First-principles data

With r2SCAN, we obtain for γ-Ca2SiO4 in Pnma an electronic contribution to the dielectric constant of 2.82, a min. optical phonon freq. of 77 cm-1, a maximum phonon frequency ω_max at Γ (with NAC) of 1013 cm-1 and a reciprocal effective permittivity for polarons (1/ε∞ − 1/ε0) of 0.223.
Calculations on CdZn4Te5 in P3m1 with strained cells' levels (r2SCAN, without spin-orbit coupling) yield a deformation potential Ξ of the conduction band of 6.5 eV.